Computed values

## Co₃PtPd in R3m, No. 160
r2SCAN results
bulk modulus: 217 GPa